SrCuNi2F8 [Cmmm, orthorhombic] by r²SCAN+U -> bulk over shear modulus 3.04, longitudinal sound speed 5.20 km/s, transverse sound speed 2.49 km/s, mean sound speed 2.80 km/s, Debye temperature 353 K, minimum lattice thermal conductivity 1.0 W/(m K)
CaY2S4 [Fd-3m] by r²SCAN+rVV10 -> energy above hull 63 meV/atom, cohesive energy 5.70 eV/atom, density 3.07 g/cm³ [lab value: CaY2S4 (Yb3S4 type, Pnma): density 3.48 g/cm³ (low-temperature modification, X-ray)]
MoNi6Ga [P4/mmm, tetragonal] by DFT-r2SCAN -> permittivity at 633 nm (ε1) -8.6, permittivity at 633 nm (ε2) 34
Sr2NiReO6 [I4/m] by DFT-HSE06 -> computed least direct gap 0.84 eV
Li5InBr8 [F-43m, cubic] by DFT-HSE06 -> computed band gap 2.70 eV
CsKHgF6 [P3m1, trigonal] by DFT-r2SCAN -> distance to the next valence band of its spin 0.05 eV
YPd3Au4 [Immm, orthorhombic] by DFT-r2SCAN -> plasma frequency 4.21 eV, rms Fermi velocity 5.83 ×10⁵ m/s, resistivity times mean free path 17.4 ×10⁻¹⁶ Ω m², lowest plasma frequency 3.41 eV, highest plasma frequency 4.81 eV, resistivity times mean free path along best axis 13.9 ×10⁻¹⁶ Ω m²
TlAlP4O12 [C2/m] by DFT-r2SCAN -> mean Bader charge (Tl) 0.88 e, mean Bader charge (Al) 2.63 e, mean Bader charge (P) 3.89 e, mean Bader charge (O) -1.59 e